* tetragonal La₂Ir₃AgGa₄ intermetallic (space group P4̄m2), neutral Ir interstitial, 30-atom supercell, referenced to the pure elements: PBEsol E_f 0.99 eV
* α-NiK₃O₂, neutral Ni interstitial, 24-atom supercell, referenced to the pure elements: HSE06 (remark: doubtful: it includes the strain energy of another functional's geometry) E_f 1.83 eV
* tetragonal magnesium lanthanum silicide (Mg₂LaSi₂) (space group P4/mmm), neutral Si-on-Mg antisite defect, 40-atom supercell, referenced to the pure elements: HSE06 (remark: doubtful: it includes the strain energy of another functional's geometry) E_f 1.28 eV
* rhombohedral potassium lead chromium oxide (K₂PbCr₂O₈) (space group R3̄m), neutral Pb-on-Cr antisite defect, 26-atom supercell, referenced to the pure elements: PBEsol (remark: doubtful: the cell's symmetry or starting geometry may have kept it from a lower structure) E_f 9.85 eV
* Pb2SeTe (space group Pmmn), neutral Pb-on-Te antisite, 32-atom cell, from the pure elements: r2SCAN (remark: doubtful) E_f 2.20 eV
* rhombohedral SnGe₄Si₉ (space group R3m), neutral vacancy on the Ge sublattice (next to 1 Si and 3 Sn), 42-atom supercell, referenced to the pure elements: HSE06 (remark: doubtful: it includes the strain energy of another functional's geometry) E_f 0.96 eV
* tetragonal barium calcium fluoride (Ba₃CaF₈) (space group I4/mmm), neutral Ca-on-Ba antisite defect (site 2 of 2), 24-atom supercell, referenced to the pure elements: r2SCAN E_f 0.26 eV
* monoclinic W₃TaS₅Se₃ (space group Cm), neutral Se-on-W antisite defect (site 2 of 3), 24-atom supercell, referenced to the pure elements: HSE06+D3(BJ) (remark: doubtful: it includes the strain energy of another functional's geometry) E_f 4.57 eV
* monoclinic magnesium cadmium telluride (MgCd₂Te₃) (space group P2₁), neutral vacancy on the Cd sublattice (site 1 of 2), 24-atom supercell, referenced to the pure elements: LDA (remark: doubtful: it includes the strain energy of another functional's geometry) E_f 2.89 eV
* tetragonal TiTa₂Mo₅ intermetallic (space group I4/mmm), neutral Ti-on-Mo antisite defect (next to 8 Mo), 32-atom supercell, referenced to the pure elements: PBEsol E_f 0.02 eV
* NbPt6Sn (space group P4/mmm), neutral Pt vacancy (next to 4 Nb and 8 Pt), 32-atom cell, from the pure elements: HSE06 (remark: doubtful: it includes the strain energy of another functional's geometry) E_f 1.80 eV
* tetragonal strontium magnesium nitride (SrMg₂N₂) (space group P4mm), neutral N interstitial, 30-atom supercell, referenced to the pure elements: PBEsol+D3 (remark: doubtful: it includes the strain energy of another functional's geometry) E_f 0.28 eV
* hexagonal rubidium magnesium chloride (RbMgCl₃) (space group P6₃/mmc), neutral vacancy on the Rb sublattice (site 2 of 2), 40-atom supercell, referenced to the pure elements: PBEsol E_f 5.40 eV
* monoclinic Al₅GaAs₃Sb₃ (space group Pm), neutral vacancy on the Sb sublattice (site 3 of 3), 24-atom supercell, referenced to the pure elements: LDA (remark: doubtful: it includes the strain energy of another functional's geometry) E_f 3.61 eV
* trigonal tantalum tungsten molybdenum nitride (Ta₂W₃MoN₆) (space group P3m1), neutral vacancy on the Mo sublattice, 48-atom supercell, referenced to the pure elements: PBEsol E_f 1.11 eV
* orthorhombic cesium aluminum chloride (CsAlCl₄) (space group Pnma), neutral vacancy on the Al sublattice, 24-atom supercell, referenced to the pure elements: HSE06 (remark: doubtful: the cell, or its vacuum, may be too small for this result) E_f 8.28 eV